Calculated properties

## RbMgAsBr6 (#149)
HSE06 results
highest zone-centre vibration of the computed cell: 264.5 cm⁻¹

## Nb5W (#65)
PET-OMat-S (machine-learned potential) results
remark: without LO-TO splitting
highest zone-center phonon: 227 cm-1

## Sc2SnTe (#160)
LDA results
formation energy: -0.88 eV/atom

## Sc2IrPd (#123)
r2SCAN results
density: 9.380 g/cm³
mean distance to the nearest neighbour: 2.804 Å
lattice constant a: 3.169 Å
lattice constant c: 6.851 Å
mean distance from the Ir site to its 8 nearest neighbours: 2.788 Å

## HfSi6C2Ge5 (#160)
optB88-vdW results
density of states within about 0.4 eV of the Fermi level: 0.132 states/eV per atom

## Sc4Ta4Sn3Ge (I4mm)
AM05 results
remark: doubtful: it includes the strain energy of another functional's geometry
formation energy: -0.44 eV/atom

## K2HgSe (#225)
vdW-DF results
lowest optical phonon at the zone centre (negative if imaginary): 60.64 cm⁻¹

## ReIr5 (#65)
WC results
remark: doubtful: it includes the strain energy of another functional's geometry
formation energy: -0.10 eV/atom

## Ba2GaAl (#160), +4.5% biaxial strain in the (0001) plane, other dimensions held
HSE06 results
energy relative to the unstrained cell: 32.85 meV/atom
mean in-plane stress, positive in tension: 2.561 GPa

## Nb4CuGa (I422)
r2SCAN results
density of states within about 0.2 eV of the Fermi level: 0.754 states/eV per atom

## TaN (#221)
optPBE-vdW results
density of states within about 0.2 eV of the Fermi level: 0.758 states/eV per atom

## Al3B2As5 (#44)
r2SCAN results
lattice constant a: 3.726 Å
lattice constant b: 18.71 Å
lattice constant c: 5.437 Å
density: 4.182 g/cm³
mean distance to the nearest neighbour: 2.213 Å
mean distance from Al to its 4 nearest neighbours: 2.431 Å